Computed values

With PBEsol, we obtain for a lanthanum dopant on an indium site (La_In) in cubic In2O3 (C2-symmetric In site, charge +2) (remark: rough, as an atom is too loosely held to be harmonic) a stretching force constant between La and O (the 2 nearest O) of 6.4 eV/Å², a stretching force constant between La and O (the 3rd to 4th nearest O) of 5.6 eV/Å² and a stretching force constant between La and O (the 5th to 6th nearest O) of 6.4 eV/Å².